According to DFT (PBEsol), the (11-20) surface of InGa3P3Sb (space group P3m1) (4.0 Å film) has an ionization energy of 5.5 eV.